zincite (ZnO), complex formed by Mg replacing Zn and a vacancy on the Zn sublattice, charge -1, spin 1/2, about Cs symmetry, nucleus: Zn with 4 O at 1.96 to 1.99 Å, 3.56 Å from the atom with the most spin, mean of 2 alike by DD-PBE0 on HSE06 geometries -> zinc-67 nuclear quadrupole coupling constant (NQCC) 3.53 MHz, spin-up minus spin-down electron count in the atom's Voronoi cell -0.001 electrons
ZnGaInO₄ [#10], complex formed by antisite Zn on the Ga sublattice and antisite Zn on the Ga sublattice, Ga and Zn ordered in rows, charge +1, spin 3/2, about Cs symmetry, nucleus: Zn with 4 O at 1.95 to 2.00 Å, part of the defect, 2.52 Å from the atom with the most spin by hybrid DFT (HSE06) -> zinc-67 nuclear quadrupole coupling constant (NQCC) 4.93 MHz, asymmetry parameter of the electric-field-gradient (EFG) tensor 0.59, spin-up minus spin-down electron count in the atom's Voronoi cell 0.010 electrons, local s-channel spin population (PAW-sphere projection) -0.006 electrons, p-orbital spin population in the atom's PAW sphere -0.005 electrons, integrated d spin density inside the atomic PAW sphere 0.021 electrons